crystal & case & theory & remark & quadrupole coupling C_Q of ¹¹⁵In [MHz] \\
\hline
amorphous In-Ga-Zn oxide (In:Ga:Zn = 4:2:3) & In atom (bonded to 6 O at 2.16 to 2.25 Å), defect-free, quenched sample 6 & r2SCAN with semicore states & such values missed their lab check, which had only other elements; a learned potential made the glass & -165 \\